Calculated properties

At the r²SCAN+rVV10 level, an N atom (bonded to 2 N, and to Ti of the surface) of intact adsorbed benzotriazole on hydroxylated anatase TiO2(001) at a terminal OH coverage of 4.7 nm⁻² (coverage 0.78 × 10¹⁴ cm⁻²) (remark: the real surface's full reconstruction is left out) shows a length of the shortest nitrogen–nitrogen bond of 1.30 Å, a longest N-N bond distance of 1.34 Å, an adsorbate–surface N–Ti bond length of 2.35 Å and a height h above the top non-H atom of the adsorbate-free slab of 0.6 Å.